First-principles data

- the reaction cyclo[C(C(CH2)2)CCHC(CH3)CHCH]* → cyclo[C(C(CH)(CH2))CCHC(CH3)CHCH]* + H* on Ru(10-15): r²SCAN+rVV10//rev-vdW-DF2 (remark: not checked against measurements) reaction energy at infinite separation of the adsorbed species -0.41 eV
- gaseous GaH(NH2)2, name: diamidohydridogallium: CCSD(T)//ωB97X-D3(BJ) (remark: not checked against measurements) adiabatic ionization potential 8.98 eV
- gas-phase dissociation GeMeF2 → GeMeF + F: ωB97M-V//ωB97X-D3(BJ) (remark: not checked against measurements) bond cleavage energy at 0 K 3.80 eV
- Cl at the coincidence-site interface formed by Mo(110) and 3C-SiC(111) with Si termination, 1 solute per 0.84 nm², 6:5 surface unit cell match, twist angle 19.5°, SiC strain 2.3% and 0.2%: DFT (PBEsol) (remark: the same calculation in r2SCAN missed its lab check; an idealized interface, with no sites tried inside the SiC; includes a transfer of charge that parted faces wouldn't have) Rice-Wang change in work of separation per solute atom, solute on the SiC fracture surface (negative if embrittling) -3.87 eV
- perovskite-phase SrTiO₃ with Hf occupying 1 of the Ti sites in 4 formula units, epitaxial (001) film, -2% misfit strain, single-domain P4 phase, pseudocubic frame with a ≤ b, at 0 K and constant strain: r²SCAN+rVV10 with PBEsol's Born charges and ε∞ (remark: this method missed its lab check; for one orientation of the dopants; the cell is polar, so this may be a frozen ferroelectric's response; r2SCAN+rVV10 missed a lab check of how strain shifts anatase's soft mode; omits the quantum motion that keeps real SrTiO3 non-polar) induced OOP polarization at 1 MV/cm (dielectrically softer sense) 3.65 μC cm⁻², electrostatic energy density stored at 1 MV/cm in the dielectrically softer direction along the film normal 1.88 J/cm³
- atomic H adsorbed on Si0.5Ge0.5(100), with OH on each dimer's Si and H on its Ge, on alternate sides of the row, coverage of 0.82 nm⁻²: r²SCAN+rVV10 (remark: one random arrangement of the alloy; a bond of the surface opens) E_def(surface) 2.07 eV, ΔE_int of the deformed adsorbate and slab -3.60 eV, dispersion component of the adsorption energy from the nonlocal correlation functional -0.04 eV, change in zero-point energy upon adsorption 0.21 eV, top harmonic vibrational wavenumber of the adsorbate 2079 cm⁻¹
- the reaction CH3C(O)O* → CH3CO* + O* on Ir(111): rev-vdW-DF2 (remark: this method missed its lab check) reaction barrier measured from the adsorbed reactant 1.36 eV
- amorphous InGaZnO₄, O atom (bonded to 3 In and 1 Zn at 1.98 to 2.16 Å), melt-quench model no. 1, without defects: DFT (r2SCAN) (remark: such values missed their lab check; a learned potential made the glass) ¹⁷O quadrupolar coupling constant C_Q -2.24 MHz, electric field gradient asymmetry parameter 0.87
- short-circuited Pd/PbTiO₃/Pd heterostructure (tetragonal P4mm film, all layers (001)-oriented), 17 cation planes thick, ending in TiO2, fcc Pd strained to fit the film, abrupt single-domain model: r²SCAN+rVV10 (remark: not checked against measurements; carriers spilled into the film in r2SCAN+rVV10, so barriers and fields reflect a pinned band edge, not the interface) out-of-plane E-field in the film (negative if depolarizing) -3.3 MV/cm
- the gas-phase reaction AlMe(NH2)2 → AlMe(NH2) + NH2: r²SCAN-D4//PBE0-D3(BJ) (remark: not checked against measurements) reaction enthalpy for bond cleavage at 298 K 425.7 kJ mol⁻¹
- gaseous Ga(MeCp): ωB97M-V//PBE0-D3(BJ) spin multiplicity 2S+1 of the electronic ground state 1
- W(110) (clean surface), reaction Ru(tmm)(CO)3 → C7H5O3Ru* + H* (by C-H scission; Ru(tmm)(CO)3 = tricarbonyl(trimethylenemethane)ruthenium) at a full inhibitor layer of (dimethylamino)trimethylsilane (bound by SiMe3(NMe2) → SiC5H14N* + ½ H2; 2.0 per nm²), less one molecule per cell,, 1.48 nm² supercell: rev-vdW-DF2//r²SCAN+rVV10 (remark: not checked against measurements) ΔE_TS (vs. separated reactants) -4.21 eV, E_a from the adsorbed state 0.46 eV, increase in TS energy caused by the inhibitor, relative to the uninhibited surface, each at its best site 0.79 eV, reaction energy from the separated reactants to the adsorbed products -5.17 eV
- 5-coordinate surface site on α-AlF₃(011̄2), reaction Al(py)* + pyridine(g) → Al(py)2* (py = pyridine) at a top Al atom (originally bonded to 5 F), 1.92 nm² surface cell: ωB97M-V//r²SCAN+rVV10 (remark: not checked against measurements; a state may be metastable) reaction energy for uptake of the ligand 0.75 eV
- Si(100)-2×1 with the dangling bond of every dimer atom saturated by one H, etch step (*Si)2(*SiH)SiH + HCl(g) → (*Si)2SiHCl + *SiH2 (HCl breaking the Si-Si dimer bond; biaxially strained by +2%), 1.23 nm² surface cell: transition-state theory on HSE06-D3(BJ)//r²SCAN+rVV10 (remark: r2SCAN+rVV10 missed its lab check on barriers) log₁₀[r(1 Torr, 25 °C)/s⁻¹] for reaction from the gas phase (r per free site) -18.0, log₁₀[r(1 Torr, 250 °C)/s⁻¹] for reaction from the gas phase (r per free site) -8.9, log₁₀[r(1 Torr, 600 °C)/s⁻¹] for reaction from the gas phase (r per free site) -3.9, log10 of the rate constant in s⁻¹ for reaction from the adsorbed state at 25 °C -12.3, log10 of the rate constant in s⁻¹ for reaction from the adsorbed state at 250 °C -2.4
- gaseous CoCl2(NCMe)⁻, triplet, in loosely held pieces, anion of: (acetonitrile)dichlorocobalt: ωB97X-D3(BJ) zero-point vibrational energy 1.314 eV
- antipolar orthorhombic HfO₂ (space group Pbca) with substitutional scandium at 6.25% of cation sites, charge-compensating vacancies at 1.56% of O sites and uncompensated vacancies at another 3.12% of O sites, stress-free, Hf₃₀Sc₂O₆₁ SQS supercell, one configuration: r²SCAN+rVV10 average Bader charge of Sc 2.08 e, average Bader charge of Hf 2.65 e, average Bader charge of O -1.37 e
- a-Al₂O₃ (7.2 OH/nm²), C atom (bonded to 2 H and 2 C; C-C 1.52 to 1.53 Å) of intact adsorbed butanal, surface coverage 0.90 nm⁻²: r²SCAN+rVV10 (remark: one small patch, and a learned potential made the glass; the surface is metastable, as it has a lower form) internuclear distance of the carbon-hydrogen bond 1.09 Å, height above the topmost non-hydrogen atom of the adsorbate-free surface 2.1 Å
- Al(NEt2)3 adsorbed on α-cristobalite SiO2(101) with 4.9 single silanols per nm², coverage 0.61 per nm², reacted: AlC12H31N3 (with H from the surface, on O): ωB97M-V//r²SCAN+rVV10 (remark: the same calculation in r2SCAN+rVV10 missed its lab check; counts from the monomer, though the vapour can be largely dimers; other products may be lower) energy change on reactive adsorption of the gas-phase molecule (negative if exothermic) -3.30 eV
- the gas-phase dissociative electron attachment e⁻ + RuCpMe(CO) → RuCp(CO)⁻ + CH3: PBE0-D3(BJ)//ωB97X-D3(BJ) (remark: not checked against measurements) thermodynamic threshold (T = 0 K) 1.24 eV
- Mo on B's site in free-standing monolayer h-BN: dielectric-dependent range-separated hybrid r²SCAN favored charge state with the Fermi energy at the gap centre 0.00 e, upper end of the range of stable charges 1 e, q_min (stable charge states) -1 e
- TS1 for Sn-O cleavage of Sn(OH)₃-OSn(OH)₃ (SnO₂ cluster model) by HF + H₃O⁺ in aqueous solution, 3 further explicit waters, etchant at 1 mol/L, its parts already together, a path on which the metal first binds the new group; at this point: Sn-F forms: ωB97M-V/SMD//B3LYP-D4 Wiberg bond order between the central Sn and the leaving O 0.47, central Sn atomic charge (IAO) 2.00 e, IAO atomic charge on the departing O atom -0.83 e, bond order (Wiberg) of the nascent Sn–F bond 0.05
- reaction Al(CH3CH(CH2)CH3)(CH2CHCH2)* → Al(CH3CH(CH2)CH3)* + CH2CHCH2* on Al/Co-terminated CoAl(110): rev-vdW-DF2 (remark: this method puts whole depositions too far uphill) reaction energy at infinite separation of the adsorbed species -0.22 eV
- CO/IrSi(011), Si-terminated (axes b < a < c), surface cell area 1.57 nm²: RPBE//rev-vdW-DF2 (remark: not checked against measurements; the surface itself rearranges; a forced packing, past saturation) integral adsorption energy per adsorbate at 14.0 nm⁻² (negative if bound) -0.08 eV
- a single Mo adatom on bare ZrN(100): r²SCAN+rVV10 (remark: the program warned about an electronic state) d_min(adatom–N) at the lowest-energy adsorption site 1.96 Å, vertical distance above the outermost atom of the clean surface, at the minimum-energy site 1.74 Å, Bader charge at the lowest-energy site -0.52 e, abs(μ_spin) on the adatom (Hirshfeld, lowest site) 0.84 μB